1. tetragonal Ba₂MgSe₂F₂ (P-4m2, no. 115): MS0 ΔEf -2.73 eV/atom